Crystal & System & Theory & Remark & Result \\
\hline
dissociation of adsorbed HCOOH into adsorbed COOH and H on Rh(111) with 1.9 preadsorbed Cp ligands per nm² & simulation cell of 1.57 nm² in the surface plane & harmonic transition-state theory on optB88-vdW//rev-vdW-DF2 & the same calculation in rev-vdW-DF2 missed its lab check on clean surfaces' barriers & log10 of the backward rate constant in s⁻¹ (300 °C, per site at unit coverages) 3.2 \\
the reaction SiH4* → SiH3* + H* on Si-terminated TaSi2(10-12) precovered with 6.5 I per nm² & 1.53 nm² cell & harmonic transition-state theory on RPBE//rev-vdW-DF2 & the surface itself rearranges; the layer rearranges into a higher form than its reference, and a lower one may exist; an adsorbed state may be short-lived; the barrier may be far too high, as the path may not begin at the reactant's lowest pose; the search may have missed a lower arrangement of the layer; getting through the layer probably has a higher barrier & log10 of the backward rate constant in s⁻¹ (300 °C, per site at unit coverages) 9.5 \\
surface step Si$_{2}$H$_{6}$* + Cl* → SiH$_{3}$SiH$_{2}$* + HCl* on the Ni/Si-terminated NiSi(111) surface at a preadsorbed Cl coverage of 6.9 nm⁻² & simulation cell of 1.16 nm² in the surface plane & harmonic transition-state theory on rev-vdW-DF2 & this method missed its lab check on clean surfaces' barriers; the surface itself rearranges & log10 of the backward rate constant in s⁻¹ (300 °C, per site at unit coverages) 3.3 \\
Ru(0001) surface reaction step Al(CH3)2(s) + RuCl2(CO)3(s) → Al(CH3)2Cl(s) + RuCl(CO)3(s), with (s) denoting an adsorbed surface species & - & harmonic transition-state theory on RPBE//rev-vdW-DF2 & a ligand is bound by another atom than usual; only an estimate, as no saddle converged & log10 of the backward rate constant in s⁻¹ (300 °C, per site at unit coverages) 8.2 \\
dissociation of adsorbed N$_{2}$O into adsorbed N$_{2}$ and O on Cl-precovered Mo(110) (8.9 Cl atoms per nm²) & simulation cell of 1.12 nm² in the surface plane & harmonic transition-state theory on r2SCAN+rVV10//rev-vdW-DF2 & the same calculation in rev-vdW-DF2 missed its lab check on clean surfaces' barriers; the layer rearranges into a higher form than its reference, and a lower one may exist; the barrier may be far too high, as the path may not begin at the reactant's lowest pose & log10 of the backward rate constant in s⁻¹ (300 °C, per site at unit coverages) -20.2 \\
reaction Co(tmeda)Cl2* → CoCl2* + tmeda* on Si-terminated CoSi2(111) & tmeda: tetramethylethylenediamine & harmonic transition-state theory on RPBE//rev-vdW-DF2 & a lower minimum than the products' lies just after the saddle & log10 of the backward rate constant in s⁻¹ (300 °C, per site at unit coverages) 4.7 \\
the reaction SiH2Cl2* → SiH2Cl* + Cl* on Ru/Si-terminated CsCl-type RuSi(110) precovered with 14.4 Si per nm² & 0.97 nm² cell & harmonic transition-state theory on r2SCAN+rVV10//rev-vdW-DF2 & the same calculation in rev-vdW-DF2 missed its lab check on clean surfaces' barriers; the surface itself rearranges & log10 of the backward rate constant in s⁻¹ (300 °C, per site at unit coverages) 0.1 \\
the reaction W(CO)5* → W(CO)4* + CO* on W(110) & - & harmonic transition-state theory on rev-vdW-DF2 & this method missed its lab check on barriers; a ligand is bound by another atom than usual; the barrier may be too low, as DFT didn't follow the whole path & log10 of the backward rate constant in s⁻¹ (300 °C, per site at unit coverages) 7.5 \\
reaction Co(acac)3* + H* → Co(acac)2* + Hacac* on Al/Co-terminated CoAl(110) & Hacac: acetylacetone (enol), acac: acetylacetonate & harmonic transition-state theory on RPBE//rev-vdW-DF2 & the program warned about an electronic state; DFT didn't follow the whole path & log10 of the backward rate constant in s⁻¹ (300 °C, per site at unit coverages) 2.6 \\
dissociation of adsorbed H$_{2}$O into adsorbed OH and H on Ir(111) with 1.9 preadsorbed Cp ligands per nm² & simulation cell of 1.61 nm² in the surface plane & harmonic transition-state theory on optB88-vdW//rev-vdW-DF2 & the same calculation in rev-vdW-DF2 missed its lab check on clean surfaces' barriers; the layer has a lower arrangement that the search missed; counts from the reactant's rearranged layer; the top may be too high, as its layer is in a higher form than the reactant's & log10 of the backward rate constant in s⁻¹ (300 °C, per site at unit coverages) 6.3; log10 of the reaction probability per collision from the gas (300 °C, if the layer doesn't block it) -5.3 \\
the reaction SiH4* + F* → SiH3* + HF* on Si-terminated C54-TiSi2(111) precovered with 15.4 F per nm² & 1.36 nm² cell & harmonic transition-state theory on rev-vdW-DF2 & this method missed its lab check on clean surfaces' barriers; the surface itself rearranges; the layer rearranges into a lower form than its reference; the layer has a lower arrangement that the search missed; may include a further rebuilding of the surface; the products may have a lower form, or attract; a lower path may have been missed; may be too fast, as any rise to the separated fragments isn't counted & log10 of the backward rate constant in s⁻¹ (300 °C, per site at unit coverages) 12.5 \\
breakup of surface-bound SiBrCl into an adsorbed SiBr fragment and one chlorine adatom on the scandium/silicon-terminated (010) face of ScSi (c the shortest axis, b the longest) & - & harmonic transition-state theory on rev-vdW-DF2 & this method missed its lab check on barriers; an adsorbate has partly split; the barrier may be far too high, as the path may not begin at the reactant's lowest pose; the saddle is mainly another motion than the bond's breaking & log10 of the backward rate constant in s⁻¹ (300 °C, per site at unit coverages) -3.9 \\